crystal, space group, system, theory, remark, result, expt.
AgCu3Al12, Fmmm, "Pd_Cu center (next to 4 Ag and 8 Al), 1 out of 6", PET-OMAD-S (machine-learned potential), -, energy of substitution -1.40 eV, -
TlFeSe2, C2/m, -, HSE, not the ground state; doubtful, N(E) within ~0.2 eV of EF 0.314 states/eV per atom, -
ilmenite MgTiO3, -, "Au_Mg center, 1 out of 8", HSE03, doubtful: the cell isn't fully relaxed, computed widest DOS gap near the Fermi level EF 1.738 eV; computed HOMO-LUMO energy gap ΔEHL 1.738 eV; net spin magnetisation per cell 1 μB; maximum local spin moment 0.541 μB, "undoped MgTiO3 (geikielite, R-3): band gap = 3.7 eV"
TiTa2Ru4Al, -, "(110)-oriented film, slab thickness of about 9 Å", HISS, -, work function φ 4.74 eV, -
Li3YAs2, -, "(10-10)-oriented film, roughly 11 angstroms thick, using the ordered phase's crystallographic axes", HSEsol, -, computed min. direct gap 0.828 eV, -
RhCoP, P4/nmm, "(100) facet, 8.8 Å thick film", r²SCAN, -, specific surface energy 2.18 J/m^2, -
Ca4AgCuN2, Amm2, "(110) facet, 7.1 Å thick film", HSE, -, computed electronic band gap 0.00 eV, -
Ti3PtSe6, R-3, "neutral O interstitial, 30-atom cell", GGA-PBEsol, "doubtful: the average over energy may be far from the value at the Fermi level itself, and can even change the other way", N(E) within ~0.4 eV of EF 0.529 states/eV per atom, -